Crystal & Symmetry & System & Functional & Remark & Result \\
\hline
Sc4Co3RuC8 & I-42m & - & r2SCAN & - & E_form -0.36 eV/atom \\
RuRh4Al5 & P4/mmm & (110) surface, 4.2 Å film & BEEF-vdW & - & WF 4.95 eV \\
B11 TiAg & P4/nmm & K at the Ti position, 1 in every 16 substituted & LDA & doubtful: it includes the strain energy of another functional's geometry & substitution energy 4.61 eV \\
tetragonal Ta2Co3Ni3Al4 & I4/mmm & - & LDA & doubtful: it includes the strain energy of another functional's geometry & energy of mixing ΔE_mix (reference states: TaCo3Al2 and TaNi3Al2, both in space group P4/mmm) 8.771 meV per atom \\
FePt2Au & - & (11-20) surface slab, about 8 Å thick, with silver in place of the outermost gold & LDA & - & WF 4.82 eV \\
cubic V2MoFe & Fm-3m & - & LDA & doubtful & mean Fermi velocity ⟨vF⟩ 2.252 10⁵ m/s \\
Hf3Rh2NiGa3 & P31m & neutral Rh vacancy, 27-atom cell & PBEsol & - & DOS within ~0.4 eV of EF 0.544 states/eV per atom \\
tetragonal AuAlS2 & P4_2/m & - & mTASK & - & theoretical E_gap 4.72 eV \\
monoclinic MgCd3S3Se & Pm & - & HSE06 & - & theoretical widest band gap in the vicinity of the Fermi level 2.232 eV; theoretical highest occupied to lowest unoccupied eigenvalue gap 2.232 eV \\
MnPd2O6 & P-31m & sheet, 1 layer & r2SCAN+rVV10 & - & cleavage energy Ecl 0.38 J/m² \\
cubic ZrAuAl & F-43m & - & N12 & - & Voigt–Reuss–Hill shear modulus 49.51 GPa; isotropic Young's modulus in the Voigt–Reuss–Hill (VRH) scheme 131.2 GPa; C11 184.3 GPa; C12 94.81 GPa; C44 52.96 GPa; Poisson's ratio (Voigt–Reuss–Hill average) 0.325 \\
monoclinic UCd2O5 & C2/c & U_i (q = 0), periodic cell with 32 atoms & PBEsol & - & maximum atomic displacement in the host lattice 2.009 Å \\